We ran DFT-HSE06 on ZrNiCu (I4mm, No. 107) (same cell size and shape as TiNiCu) (remark: doubtful: the k-mesh, or the interpolation on it, may be too coarse) and found that its electronic density of states near the Fermi level (within about 0.2 eV) is 0.333 states/eV per atom and its mean magnitude of the group velocity on the Fermi surface is 5.902 10⁵ m/s.
We ran DFT-PBEsol on zincblende magnesium telluride and found that its Poisson's ratio (Hill) is 0.355, its isotropic aggregate V_P is 3.705 km s⁻¹, its isotropic aggregate V_S is 1.759 km s⁻¹ and its elastic Debye temperature θ_D is 183.0 K.
When TaNi2Si2 (I4/mmm, No. 139) is calculated with PET-OMAD-S (machine-learned potential), the polycrystalline shear modulus in the Voigt-Reuss-Hill approximation is 66.42 GPa, the Hill-averaged Young's modulus is 179.7 GPa, the elastic stiffness coefficient c11 is 248.5 GPa, the elastic stiffness coefficient c12 is 181.2 GPa, the elastic stiffness coefficient c13 is 171.1 GPa and the elastic stiffness coefficient c33 is 295.0 GPa.
We ran DFT-HSE06 on aluminum sulfide (C2/m, No. 12) and found that its crystal density is 2.783 g cm⁻³, its avg. NN distance r_NN is 2.355 angstrom, its lattice constant a is 6.017 angstrom, its unit cell dimension b is 10.41 angstrom, its cell length c is 6.091 angstrom and its β (conventional cell) is 110.0 degrees. Measurements on Al2S3 (hexagonal, P63mc) find a density of 2.37 g/cm³.
We ran r2SCAN+D3(BJ)-ATM+SOC on Ag2Sc2S3Se (C2) (-1% biaxial strain in the (001) plane) and found that its computed min. direct gap is 2.301 eV.
When AgPtCu (P4/nmm, No. 129) is calculated with MACE-MPA-0 (machine-learned potential), the incompressibility is 135 GPa.
We ran MACE-MPA-0 (machine-learned potential) on PtSn (Pnma, No. 62) and found that its E_f is -0.53 eV atom⁻¹. Experiment gives PtSn (NiAs type, P63/mmc) a formation enthalpy of -117 kJ/mol (298 K).
We ran HSEsol on ScInZn2Rh2O8 (C2/m, No. 12) and found that its computed bandgap energy is 2.55 eV.
We ran DFT (LDA) on Hf2RuZn (P4/mmm, No. 123) and found that its volume per atom is 16.5 Å³/atom.
When SrIrZn (P-6m2) is calculated with DFT-PBEsol, the volume per atom is 22.2 Å³/atom.
When BeZn3Te4 (Pm, No. 6) is calculated with DFT-r2SCAN, the E_f is -0.52 eV atom⁻¹.
When In4GaAsP4 (Imm2, No. 44) is calculated with PET-OMat-S (machine-learned potential), the E_f is -0.25 eV atom⁻¹.